First-principles data

o-trizirconium tetranitride was studied in PBEsol (remark: without LO-TO splitting), where its highest-frequency Γ mode without LO–TO splitting equals 774 1/cm.
Within LDA, AsNa3Sb2Sr3 in #189 (remark: without LO-TO splitting) is found to have a highest-frequency Γ mode without LO–TO splitting of 210 1/cm.
NiPt2Au9 in C2/m (+3% biaxial strain in the (001) plane) was studied in PBEsol (remark: without LO-TO splitting), where its highest-frequency Γ mode without LO–TO splitting equals 195 1/cm.
Within r2SCAN, Ge3SeTe2 in #156 (remark: without LO-TO splitting) is found to have a highest-frequency Γ mode without LO–TO splitting of 194 1/cm.
Within GAM, Sb3Se2 in #166 (under biaxial strain of -1.2% in the (0001) plane) (remark: without LO-TO splitting) is found to have a highest-frequency Γ mode without LO–TO splitting of 187 1/cm.
Within PBEsol, Ru2Al3 in I4/mmm (+2.25% shear strain between [100] and [001]) (remark: without LO-TO splitting) is found to have a highest-frequency Γ mode without LO–TO splitting of 411 1/cm.
Within PBEsol, B2Nb4OSn in #187 (remark: without LO-TO splitting) is found to have a highest-frequency Γ mode without LO–TO splitting of 705 1/cm.
C2MgMnO6 in #148 ((10-10) in-plane biaxial strain of -1.5%, no out-of-plane cell relaxation) was studied in r2SCAN (remark: without LO-TO splitting), where its highest-frequency Γ mode without LO–TO splitting equals 1460 1/cm.